{"formula": "L12 MnNi3", "sg": "#221", "xc": "r2SCAN", "volume magnetization μ_0M [T]": 1.45, "P(E_F) [%]": -30, "experiment": "saturation magnetisation = 1.09 T (0 K, atomically ordered, absolute saturation)"}
{"formula": "Sr3HfTi2O9", "sg": "#164", "case": "(10-10) face, top layer a half layer of O, then SrTiO, 2 O and SrHfO", "xc": "r2SCAN", "E_surf [J/m^2]": 1.14}
{"formula": "cubic magnesium silicide", "case": "neutral Si monovacancy (V_{Si}), silicon-rich environment", "xc": "r2SCAN", "energy of formation [eV]": 2.56}
{"formula": "Mg4ZnO5", "sg": "C2/m", "case": "O vacancy, site 4i at 0.4 0 0.1", "xc": "r2SCAN with HSE06 band edges", "remark": "further charges may be stable", "charge-state transition level (+2/+1) referenced to the VBM [eV]": 2.54, "charge-state transition level (+2/+1) under the CBM [eV]": 2.86, "charge-state transition level (+1/0) referenced to the VBM [eV]": 3.05, "charge-state transition level (+1/0) under the CBM [eV]": 2.35}